Crystal & Symmetry & Method & Result \\
\hline
La3Ni2 & R-3c & r²SCAN & unscreened free-electron (Drude) plasma energy 2.49 eV; smallest principal value of unscreened ħω_p 2.14 eV; position of the lowest plasmon resonance 8.83 eV; plasmonic quality factor −ε_1/ε_2 at 633 nm 0.17; solar energy absorption of an opaque layer 39 %; visible transmittance T_vis at a film thickness of 10 nm 23 % \\
TiPt5Ga & P4/mmm & r²SCAN & CIELAB lightness L* 84; a* (CIELAB colour) -2; yellowness (b*) -4; C*_ab 4 \\
Ni8GaGe2 & C2/m & r²SCAN & first-neighbor distance r(Ni–Ge) 2.31 Å; first-neighbor distance r(Ni–Ga) 2.43 Å \\
KHgPS4 & P2_1/m & HSE & theoretical energy band gap 2.37 eV \\
Sc4In3Si & Pmm2 & r²SCAN & enthalpy of formation -0.50 eV per atom \\
SrCeVO4 & I4mm & r2SCAN+U & unsigned quadrupole coupling constant (QCC) of V 5.13 MHz; max. NQR freq. (V) 1.10 MHz \\
K2SrAcO4 & P2/m & r²SCAN & saturation magnetic polarisation J_s 0.076 T; spin polarization at the Fermi level -96 % \\
MgHfPtCu & F-43m & r²SCAN & 450 nm reflectance 39 %; 550 nm reflectance 33 %; 633 nm reflectance 51 %; 650 nm reflectance 55 % \\
Ta2Pt9Cu & P4/mmm & r²SCAN & average net Bader charge per Ta atom 1.87 e; average net Bader charge per Pt atom -0.46 e; average net Bader charge per Cu atom 0.41 e \\
InGa5Sn & P4/mmm & r²SCAN & resistivity–mean free path product along the worst axis 8.45 ×10⁻¹⁶ Ω m² \\
C12H10Br3N3O2 & P-1 & r2SCAN+rVV10 & first-neighbor distance r(C–Br) 1.89 Å; first-neighbor distance r(H–Br) 2.27 Å \\
C5H6ClCrNO3 & Cc & r2SCAN+rVV10 shifted to the HSE06 gap & refractive index at 589 nm in a direction 38° from the a axis 1.73; n (λ = 589 nm, E at 33° to c) 1.99; RI at 589 nm (along b) 1.99 \\